Computed values

DD-RSH-CAM run on cubic perovskite strontium titanium oxide, titanium-site iridium (Ir_Ti) finished: distance from the Ir atom to its nearest neighbour, O (charge 0) = 1.96 Å, displacement of the Ir atom from the lattice site (charge 0) = 0.00 Å, distance from the Ir atom to its nearest neighbour, O (charge -1) = 2.02 Å, displacement of the Ir atom from the lattice site (charge -1) = 0.00 Å